Computed values

Formula; System; Method; Remark; Result
decomposition of surface-bound AlCl₃ to surface-bound AlCl₂ and chlorine adatom on Ru(0001); -; harmonic transition-state theory on optB88-vdW//rev-vdW-DF2; "the same calculation in rev-vdW-DF2 missed its lab check on barriers; it probably has a faster way to split; no saddle, as the path falls straight to the products"; "lg(k_fwd/s⁻¹) at 200 °C 13.0; lg(k_fwd/s⁻¹) at 300 °C 12.9; lg(k_fwd/s⁻¹) at 400 °C 12.9; log10 of the reverse reaction rate per site in s⁻¹ at unit coverages and 300 °C 10.3; log₁₀ of the surface reaction probability per collision from the gas phase at 300 °C 0.0"
surface reaction (CH₃)₂NNH₂_ads → N(CH₃)₂_ads + NH₂_ads over Mo(110); -; harmonic transition-state theory on rev-vdW-DF2; this method missed its lab check on barriers; "lg(k_fwd/s⁻¹) at 200 °C 10.8; lg(k_fwd/s⁻¹) at 300 °C 11.3; lg(k_fwd/s⁻¹) at 400 °C 11.7; log10 of the reverse reaction rate per site in s⁻¹ at unit coverages and 300 °C -10.6; log₁₀ of the surface reaction probability per collision from the gas phase at 300 °C 0.0"
decomposition of adsorbed SiOC(CH₃)(CHC(CH₃)(O)) to adsorbed acetylacetonate and adsorbed atomic silicon on the (111) surface of iridium; acac: acetylacetonate; harmonic transition-state theory on optB88-vdW//rev-vdW-DF2; the same calculation in rev-vdW-DF2 missed its lab check on barriers; "lg(k_fwd/s⁻¹) at 200 °C 6.5; lg(k_fwd/s⁻¹) at 300 °C 7.6; lg(k_fwd/s⁻¹) at 400 °C 8.4; log10 of the reverse reaction rate per site in s⁻¹ at unit coverages and 300 °C 10.0"
elementary step H₂* → 2H* on Rh(111) with an I precoverage of 6.0 × 10¹⁴ atoms/cm²; surface cell area 1.01 nm²; harmonic transition-state theory on r2SCAN+rVV10//rev-vdW-DF2; "the same calculation in rev-vdW-DF2 missed its lab check on clean surfaces' barriers; the slab's lower magnetic state isn't used"; "lg(k_fwd/s⁻¹) at 200 °C 12.8; lg(k_fwd/s⁻¹) at 300 °C 12.8; lg(k_fwd/s⁻¹) at 400 °C 12.8; log10 of the reverse reaction rate per site in s⁻¹ at unit coverages and 300 °C 10.6; log₁₀ of the reaction probability per gas-surface collision at 300 °C, without blocking by the layer 0.0"